DFT results

Task: estimate the r2SCAN on r2SCAN+rVV10 geometries result for a Sn atom (in C3H9Sn; bonded to 3 C, and to O of the surface) of the adsorbed product of the step O-H* + SnMe4 → O-SnMe3* + CH4 on (0001) face of wurtzite-structure ZnO after hydroxylation, carrying 5.6 OH bridges per nm² (surface concentration Γ = 0.92 nm⁻²) (remark: the slab has an unscreened polarization field; the product may have lower forms).
Answer: Bader charge of Sn (ground state) 1.75 e, Bader charge of Sn (with the core hole, counting its charge) 1.90 e and adsorbate's gain of Bader electrons with the core hole (which overstates the charge transfer) 0.26

Q: What does r²SCAN give for an extra Sn atom in amorphous Ni55W45 (relaxed from the largest voids, mean over sites) (remark: a learned potential made the glass)?
A: The Bader charge of Sn (at rest) is 0.20 e, the Bader volume of Sn (at rest) is 16.2 Å³, the magnetic moment of Sn (at rest) is 0 μB and the distance from Sn to its nearest atom (at rest) is 2.50 Å.

Task: estimate the r²SCAN result for the V$_{\mathrm{O}}$-In$_{\mathrm{Sn}}$ associate in romarchite (tin(II) oxide) (net charge +1 e).
Answer: Bader charge of Sn (mean over 4 atoms 3.8 Å from the defect's centre) 1.31 e, Bader charge of O (mean over 2 atoms 4.1 Å from the defect's centre) -1.31 e, Bader charge of Sn (mean over 2 atoms 4.6 Å from the defect's centre) 1.32 e, Bader charge of Sn (mean over 2 atoms 4.8 Å from the defect's centre) 1.31 e and Bader charge of O (one atom 4.8 Å from the defect's centre) -1.31 e

Q: What does r²SCAN give for substitutional Sn on the Ta site in amorphous TaB$_{2}$ (mean of the per-site values) (remark: a learned potential made the glass)?
A: The Bader charge of Sn is 0.80 e, the Bader volume of Sn is 14.9 Å³, the magnetic moment of Sn is 0 μB and the distance from Sn to its nearest atom is 2.30 Å.

Task: estimate the r²SCAN result for one extra Sn atom in hexagonal MoP (molybdenum monophosphide) [P-6m2] (on a P site, having kicked out the P atom).
Answer: Bader charge of Sn 0.17 e, magnetic moment of Sn 0 μB, relaxation volume 27.5 Å³, shortest Sn-P distance 2.56 Å and shortest Sn-Mo distance 2.58 Å

Q: What does r²SCAN give for the V$_{\mathrm{Ga}}$-Sn$_{\mathrm{In}}$ associate in CuAu-I ordered In$_{0.5}$Ga$_{0.5}$As (In and Ga in alternate (001) planes (the real alloy is mostly random), charge -2, atom: Sn with 4 As at 2.59 to 2.65 Å, part of the defect)?
A: The Bader charge of Sn (ground state) is 0.77 e.